According to HSE06, Zr substituting for Mg (ZrMg) in B1 MgO (charge +1, spin 1/2, about D4h symmetry, nucleus: Mg with 6 O at 2.07 to 2.14 Å, 3.02 Å from the atom with the most spin, mean of 4 alike) (remark: the isotropic part lacks core polarization) has a ²⁵Mg Fermi contact term a_iso of 0.65 MHz and a ²⁵Mg axial hyperfine parameter b (A∥ = a + 2b) of -0.17 MHz.